Computed values

methylated a-SiO2 (SiOCH model) with 2.8 Si-CH3 and 1.4 OH per nm², HfCl4 adsorbed, supercell area of 1.45 nm² | r2SCAN+rVV10 (remark: not checked against measurements; one patch of a glass that a learned potential made; the slab may have a lower form) | ΔE_ads for the molecularly adsorbed state (negative = stable) -0.98 eV
scandium trialuminide in Pm-3m, F bound to the Sc vacancy, nearest neighbors of F: 3 Al | r2SCAN meta-GGA | F Bader charge -1.07 e | volume of the F atom's Bader basin 11.9 Å³
gaseous BMe2(NHMe), name: dimethyl(methylamino)borane | PBE0-D3(BJ)//ωB97X-D3(BJ) | vertical ionization potential 9.39 eV
3C-SiC in F-43m, interstitial N, 3C polytype, charge +2, spin 1/2, about C2v symmetry, nucleus: C with 4 Si at 1.83 to 1.90 Å, 2.72 Å from the atom with the most spin, mean of 4 alike | HSE06 hybrid DFT | ¹³C isotropic hyperfine parameter a_iso 7.66 MHz | axial component b of the carbon-13 hyperfine tensor (A∥ = a + 2b) 2.29 MHz | ∫(ρ↑ − ρ↓) dV over the atom's Voronoi cell 0.018 electrons | net s-electron spin within the atom's projector augmented-wave sphere 0.001 electrons | atomic p spin population ρ_p (PAW sphere) 0.010 electrons
second transition state of attack by aqueous HF with H3O⁺ on the Sc2O3 model cluster ScF2(H2O)-OSc(OH)2(H2O) (Sc–O cleavage pathway), 3 further explicit waters, etchant at 1 mol/L, its parts already together, a path on which the metal first binds the new group; at this point: Sc-O breaks | ωB97M-V/SMD//B3LYP-D4 | Sc-O Wiberg bond order (bond to the leaving group) 0.05 | IAO charge on the central Sc atom 1.51 e | partial charge on the leaving oxygen from intrinsic atomic orbital analysis -0.84 e
clean GaN(10-10), strained by +3.0% in its plane, neutral Mg atom on Ga's site, 1.40 nm² cell | HSE06-D3(BJ)//r2SCAN+rVV10 (remark: r2SCAN+rVV10 missed its lab check; a carrier lies partly on the slab's underside; its electronic state is in doubt; may include the trapping of the dopant's carrier) | segregation energy from the sixth atomic layer to the top atomic layer, negative if favourable -1.41 eV | energy change on moving the atom from the sixth layer to the second layer -0.34 eV | total-energy difference E_3rd layer − E_6th layer -0.61 eV | E(layer 4) − E(layer 6) -0.41 eV
the reaction CHC* → CH* + C* on Si-terminated TaSi2(10-12) | harmonic transition-state theory on RPBE//rev-vdW-DF2 (remark: the surface itself rearranges) | log10 of the reverse rate coefficient in s⁻¹ per surface site at 300 °C, for unit coverages of the reacting species 7.6
scission of surface-bound Co(PF2)(PF3) into surface-bound Co(PF3) and PF2 on the Al/Co termination of CoAl(110) | RPBE//rev-vdW-DF2 (remark: an earlier saddle may be higher) | E_a from the adsorbed reactant 0.50 eV
wurtzite gallium nitride, V(Ga)-H(i) pair, μ_tot(q = -1) = 1 μB, μ_tot(q = -2) = 0 μB | r2SCAN meta-GGA (remark: such barriers missed their lab check, and real ones can be far lower) | classical electron capture barrier at charge -1 from the configuration coordinate diagram 0.14 eV | Marcus activation energy for electron capture by the defect in charge state -1 0.28 eV | Marcus barrier for hole capture in charge state -2 0.43 eV
polar orthorhombic (Pca21) HfO2 with Y on 6.25% of the cation sites and F on 3.12% of the anion sites, zero external stress, single Hf30Y2O62F2 SQS cell, concerted ferroelectric switching by O migration across the cation layers via Pbcm | DFT (PBEsol) (remark: not checked against measurements) | transition-state energy for polarization switching, relative to the initial polar state 162.4 meV per formula unit | end-point energy difference of the switching path (final minus initial) at fixed dopant arrangement -0.1 meV per formula unit | c-axis spontaneous polarization, half the polarization change on switching 65.9 μC/cm2
aqueous-phase reaction of OH⁻ and N(CH3)4⁺ with the silicon cluster model SiH2(SiH3)-SiH3 that breaks the Si–Si bond, microsolvated by 3 additional H2O, c(preassociated etchant) = 1 mol/L, associative path | PBE0-D3(BJ)/SMD//B3LYP-D4 (remark: this method missed its lab check; no saddle was found, so a constrained structure stands in for it) | Gibbs energy change from the separated reactants to transition state 2 (Si–Si bond scission) at 25 °C 59.7 kJ mol⁻¹
h-boron nitride, Ru(B) | r2SCAN+rVV10 | closest ruthenium–nitrogen distance, charge state +2 1.85 Å | distance of the Ru atom from the lattice site, charge +2 1.16 Å | closest ruthenium–nitrogen distance, charge state +1 1.88 Å | distance of the Ru atom from the lattice site, charge +1 1.21 Å | closest ruthenium–nitrogen distance, charge state 0 1.91 Å | distance of the Ru atom from the lattice site, charge 0 1.26 Å